PBE gives the Ge2Sn (11-20) surface in P-3m1 (8.6 Å film with H-terminated surfaces) a nucleus-to-nucleus film thickness excluding hydrogen atoms of 6.492 angstrom and a d_min (non-H atoms only) of 2.479 angstrom.